compound & space group & functional & remark & net magnetic moment [μB/atom] \\
\hline
NiFeO2(OH)2 & Fdd2 & r2SCAN+U & the magnetic order is undecided & 0.1 \\